rev-vdW-DF2 predicts that the cyclo[C(CHCH)CH(O)CHCHCHCH] surface species on ruthenium (10-11) (remark: this method missed its lab check) has an E_form (ref. CH4(g), H2O(g), H2(g)) of 5.94 eV.